Simulation summary

wurtzite AlN with Be on 25% of the cation sites and Ti on 25% of the cation sites, stress-free, one quasi-random Al24Be12Ti12N48 cell, uniform polarization reversal through the layered hexagonal structure
functional: HSE06 on r²SCAN+rVV10 geometries
theoretical band gap (at the transition state): 1.2 eV

tetragonal P42/nmc ZrO2 co-doped with Y on 6.25% of cation sites and H on 3.12% of anion sites, fully relaxed Zr30Y2O62H2 supercell, one special quasi-random structure
functional: PBEsol
remark: not checked against measurements
theoretical band gap (counting any defect levels): 3.8 eV

Ruddlesden-Popper-type Ba4Zr3O10, (001) film, ε_biax = 0%, Cmce
functional: PBEsol
remark: not checked against measurements; its symmetry isn't settled
theoretical band gap: 3.2 eV

non-polar orthorhombic Hf0.5Zr0.5O2 (space group Pbcn) co-doped with 3.12 cat.% Mg and 3.12 cat.% W, fully relaxed Hf15Zr15MgWO64 supercell, one special quasi-random structure
functional: HSE06 on r²SCAN+rVV10 geometries
remark: not checked against measurements
theoretical band gap (counting any defect levels): 4.4 eV